DFT results

Crystal & Space group & Case & Method & Remark & Result & expt. \\
\hline
Zr3Ga & Pm-3m & - & MS2 & - & average volume per atom 20.3 Å3/atom & - \\
ordered Mg$_{0.75}$Zn$_{0.25}$S$_{0.5}$Se$_{0.5}$ & R3m, #160 & - & r2SCAN+D3(BJ) & - & average volume per atom 23.2 Å3/atom & - \\
B-Ta$_2$O$_5$ & - & - & DFT-HSE06 & - & theoretical band gap E$_g$ 4.73 eV & Ta2O5 (phase not stated): band gap 3.9 eV \\
SnCoCdSe$_4$ & I$\bar{4}$, #82 & - & DFT-r2SCAN & not the ground state & direction-averaged hole mass m$_h$ (harmonic mean) 0.334 mₑ; largest single-site spin moment (m$_{max}$) 2.407 μ_B & - \\
BiMgO$_3$ & R$\bar{3}$, #148 & under biaxial strain of -2% in the (10$\bar{1}$0) plane & DFT-r2SCAN & without LO-TO splitting & highest phonon wavenumber at q = 0 (without LO–TO splitting) 617 cm⁻¹ & - \\
CMn2 & P-3m1, No. 164 & - & DFT-r2SCAN & - & magnetic moment 1.70 μB per atom & - \\
CuAu-I ordered InGaAs2 & P-4m2 & - & DFT-PBEsol & - & relative total energy (P3m1 phase taken as zero) -18.49 meV per atom & - \\
PtBa$_2$H$_4$ & I4/mmm, #139 & - & DFT-HSE06 & - & theoretical lowest direct bandgap 2.547 eV & - \\
CoNiAgIr & Pmm2 & - & DFT-PBEsol & without LO-TO splitting & highest phonon wavenumber at q = 0 (without LO–TO splitting) 259 cm⁻¹ & - \\
InVO4 & Cmcm & - & PBEsol+DMFT & - & largest paramagnetic-state d-shell local moment at long times 0.027 μ_B; largest instantaneous d-shell magnetic moment 1.478 μ_B & - \\
MnTe$_2$ & P$\bar{3}$m1, #164 & - & r2SCAN+rVV10 & - & bulk modulus K 36 GPa & MnTe2 (pyrite, Pa-3): bulk modulus 32.4 GPa \\
HfGeO4 & Cmmm & - & mBJ & - & theoretical band gap E$_g$ 3.51 eV & - \\